Calculated properties

[transition-state theory on r2SCAN+rVV10] amorphous SiO2 with 4.1 OH per nm², functionalized through O-H* + Ru(cymene)(chd) → O-Ru(cymene)(chd·H)*, chd = cyclohexadiene, reaction Ru(cymene)(chd·H)* + H2 → Ru(chd·H)(H2)* + cymene (with further changes of bonds), 1.45 nm² surface unit cell, gas-phase pressure of 10 Pa (remark: not checked against measurements; a lower path may exist; one patch of a glass that a learned potential made; the precursor's own reaction is doubtful; the saddle covers only part of the step; the slab has a lower form; with estimated vibrations): Arrhenius parameter E_a for the rate constant from the adsorbed state at 250 °C = 1.30 eV, log10 of the prefactor of the reaction from the adsorbed state in s⁻¹ at 250 °C = 11.6, log10(k/s⁻¹) from the adsorbed state at 250 °C = -0.9, log10 of the reactive uptake coefficient at 250 °C = -12.5
[transition-state theory on r2SCAN+rVV10] clean Ru(0001), reaction Ru(acac)2(CO)2 → Ru(acac)2(CO)* + CO* (Ru(acac)2(CO)2 = bis(acetylacetonato)dicarbonylruthenium) at a full inhibitor layer of bis(dimethylamino)dimethylsilane (bound by SiMe2(NMe2)2 → SiC6H17N2* + ½ H2; 1.9 per nm²), less one molecule per cell,, 1.57 nm² surface unit cell, gas-phase pressure of 10 Pa (remark: not checked against measurements; the product can fall back, so it assumes a further step that takes 1 s; with estimated vibrations): log10(r_net / s⁻¹) per site at 150 °C, competing reactions neglected = 4.0, log10(r_net / s⁻¹) per site at 250 °C, competing reactions neglected = 3.7, log10(r_net / s⁻¹) per site at 350 °C, competing reactions neglected = 3.4
[optB88-vdW//r2SCAN+rVV10] Ge(100)-2×1:H, with a single H on every dimer atom, reaction aniline → NHPh* + H* (by N-H scission), surface cell area 1.28 nm² (remark: not checked against measurements): ΔE_rxn (separated reactants → adsorbed products, surface annealed) = -0.08 eV
[ωB97M-V//r2SCAN+rVV10] amorphous WO3 with an OH density of 4.1 nm⁻², as a model of native W oxide, reaction C2H5O* + H2 → EtOH + H* at a full inhibitor layer of ethanol (bound by EtOH + OH* → C2H5O* + H2O; 3.4 per nm²), surface cell area 1.46 nm² (remark: r2SCAN+rVV10 missed its lab check on layers' densities and losses; one patch of a glass that a learned potential made): reaction barrier from the adsorbed state = 2.14 eV, ΔE_TS (vs. separated reactants) = 2.03 eV, E(adsorbed products) − E(separated reactants) = 0.90 eV, reaction energy including product desorption, relative to the separated reactants = 0.95 eV, reaction energy for desorption of the gaseous product = 0.04 eV
[transition-state theory on rev-vdW-DF2//r2SCAN+rVV10] clean Mo(110), reaction [C6H17N2Si]* + Mo(CO)6 → [C6H17N2Si]Mo(CO)5* + CO at a full inhibitor layer of bis(dimethylamino)dimethylsilane (bound by SiMe2(NMe2)2 → SiC6H17N2* + ½ H2; 2.0 per nm²), 1.54 nm² surface unit cell, gas-phase pressure of 10 Pa (remark: not checked against measurements; an unconfirmed saddle; other bonds change too; with estimated vibrations): log10(r_net / s⁻¹) per site at 150 °C, competing reactions neglected = -22.5, log10(r_net / s⁻¹) per site at 250 °C, competing reactions neglected = -18.9, log10(r_net / s⁻¹) per site at 350 °C, competing reactions neglected = -16.4
[r2SCAN+rVV10] clean W(110), reaction Al(iBu)3 → C12H26Al* + H* (by C-H scission; Al(iBu)3 = triisobutylaluminium) at a full inhibitor layer of butanethiol (bound by BuSH → C4H9S* + ½ H2; 6.1 per nm²), less one molecule per cell,, surface cell area 1.48 nm² (remark: not checked against measurements; an unconfirmed saddle; the reference layer relaxed to a lower form): ΔE_TS (vs. separated reactants) = 0.52 eV, reaction barrier from the adsorbed state = 1.24 eV, E_TS(inhibited) − E_TS(uninhibited), each at its best site = 3.21 eV
[transition-state theory on HSE06-D3(BJ)//r2SCAN+rVV10] hydroxylated m-ZrO2(-111) with 4.5 bridging OH/nm², MoCl5 adsorbed on a full inhibitor layer of butanal (bound by butanal + H* → C4H9O*; 3.0 per nm²), less one molecule per cell,, 1.33 nm² surface unit cell, gas-phase pressure of 10 Pa (remark: not checked against measurements; with estimated vibrations): log10 of the equilibrium fractional coverage of the molecular (non-dissociated) precursor state at 400 °C, ignoring its reactions = -0.8
[optB88-vdW//r2SCAN+rVV10] Ru(EtCp)(NC4H4)-exposed amorphous Ta2O5 (4.7 OH·nm⁻²) carrying O-Ru(EtCp)* from reaction with O-H*, with pyrrole released, reaction Ru(EtCp)* + H2 → RuH(EtCp)* + H* (with that H on an atom that held the fragment), surface cell area 1.27 nm² (remark: not checked against measurements; one patch of a glass that a learned potential made; the slab has a lower form): reaction barrier from the adsorbed state = 1.27 eV, ΔE_TS (vs. separated reactants) = 0.97 eV, E(adsorbed products) − E(separated reactants) = 0.39 eV